Calculated properties

| crystal | symmetry | theory | E_onset (direct absorption, α = 1/μm) [eV] | computed blueshift of the absorption onset from the bandgap [eV] | E_onset (direct absorption, α = 10/μm) [eV] | α_direct at λ = 589 nm [per μm] | ideal solar conversion efficiency of a 0.5 micron thick PV cell without phonon-assisted absorption [%] |
|---|---|---|---|---|---|---|---|
| Sn2P2O7 | C2/c, No. 15 | r2SCAN+rVV10 shifted to the HSE06 gap | 3.39 | 0.00 | 3.53 | 0.00 | 1.8 |
| Rb2NaCmF6 | I4/m, No. 87 | r2SCAN shifted to the HSE06 gap | 7.91 | 1.82 | 7.96 | 0.00 | 0.0 |
| PbInNpBr6 | P-31c, No. 163 | r2SCAN+rVV10 shifted to the HSE06 gap | 4.24 | 0.77 | 4.64 | 0.00 | 0.2 |
| CsPbYI6 | P312, No. 149 | r2SCAN shifted to the HSE06 gap+SOC | 3.18 | 0.01 | 3.35 | 0.00 | 2.9 |